First-principles data

ThCr$_{2}$CsO$_{8}$ (space group P-1) by r2SCAN+U shifted to the HSE06 gap => refractive index n (λ → ∞) 1.87, ε$_{∞}$ 3.51, refractive index n (λ = 589 nm) 2.18, long-wavelength refractive-index anisotropy 0.033, double refraction for 589 nm light 0.341, photon energy hν at the 1 per micron onset of direct absorption 2.13 eV
Dy$_{3}$NSe$_{3}$ (space group Pnma) by r2SCAN shifted to the HSE06 gap => refractive index n (λ → ∞) 2.65, ε$_{∞}$ 7.00, refractive index n (λ = 589 nm) 2.89, long-wavelength refractive-index anisotropy 0.025, double refraction for 589 nm light 0.051, photon energy hν at the 1 per micron onset of direct absorption 2.32 eV
C$_{18}$H$_{13}$NO$_{2}$ (space group P-1) by r2SCAN+rVV10 shifted to the HSE06 gap => refractive index n (λ → ∞) 1.92, ε$_{∞}$ 3.68, refractive index n (λ = 589 nm) 2.10, long-wavelength refractive-index anisotropy 0.518, double refraction for 589 nm light 0.815, photon energy hν at the 1 per micron onset of direct absorption 2.32 eV
KCrH2F6 (space group C2/c) by r2SCAN+U shifted to the HSE06 gap => refractive index n (λ → ∞) 1.41, ε$_{∞}$ 1.98, refractive index n (λ = 589 nm) 1.42, long-wavelength refractive-index anisotropy 0.051, double refraction for 589 nm light 0.052, V-number 75
CsCN$_{7}$ (space group P2$_{1}$2$_{1}$2$_{1}$) by r2SCAN shifted to the HSE06 gap => refractive index n (λ → ∞) 1.74, ε$_{∞}$ 3.01, refractive index n (λ = 589 nm) 1.77, long-wavelength refractive-index anisotropy 0.193, double refraction for 589 nm light 0.206, V-number 28
RbCaCO$_{3}$F (space group P-6m2) by r2SCAN shifted to the HSE06 gap => refractive index n (λ → ∞) 1.55, ε$_{∞}$ 2.41, refractive index n (λ = 589 nm) 1.56, long-wavelength refractive-index anisotropy 0.103, double refraction for 589 nm light 0.109, V-number 71
Na2UZrN4 (space group P2/m) by r2SCAN shifted to the HSE06 gap => refractive index n (λ → ∞) 2.57, ε$_{∞}$ 6.62, refractive index n (λ = 589 nm) 2.80, long-wavelength refractive-index anisotropy 0.622, double refraction for 589 nm light 0.785, photon energy hν at the 1 per micron onset of direct absorption 2.44 eV
NaWF6 (space group C2/m) by r2SCAN+U shifted to the HSE06 gap => refractive index n (λ → ∞) 1.47, ε$_{∞}$ 2.16, refractive index n (λ = 589 nm) 1.49, long-wavelength refractive-index anisotropy 0.011, double refraction for 589 nm light 0.015, photon energy hν at the 1 per micron onset of direct absorption 6.11 eV
PuS2Cl2 (space group C2/m) by r2SCAN+rVV10 shifted to the HSE06 gap => refractive index n (λ → ∞) 2.34, ε$_{∞}$ 5.50, refractive index n (λ = 589 nm) 1.88, long-wavelength refractive-index anisotropy 0.292, double refraction for 589 nm light 1.357, photon energy hν at the 1 per micron onset of direct absorption 1.43 eV
C$_{4}$H$_{32}$Ca$_{3}$O$_{26}$P$_{2}$ (space group P-1) by r2SCAN+rVV10 shifted to the HSE06 gap => refractive index n (λ → ∞) 1.54, ε$_{∞}$ 2.38, refractive index n (λ = 589 nm) 1.56, long-wavelength refractive-index anisotropy 0.071, double refraction for 589 nm light 0.074, V-number 71
Cu$_{3}$PS$_{4}$ (space group I-42m) by r2SCAN shifted to the HSE06 gap => refractive index n (λ → ∞) 2.83, ε$_{∞}$ 8.00, refractive index n (λ = 589 nm) 3.17, long-wavelength refractive-index anisotropy 0.031, double refraction for 589 nm light 0.027, photon energy hν at the 1 per micron onset of direct absorption 2.38 eV
Sc$_{2}$BiNa$_{3}$Se$_{6}$ (space group C2/m) by r2SCAN shifted to the HSE06 gap => refractive index n (λ → ∞) 2.62, ε$_{∞}$ 6.85, refractive index n (λ = 589 nm) 2.85, long-wavelength refractive-index anisotropy 0.231, double refraction for 589 nm light 0.328, V-number 8.4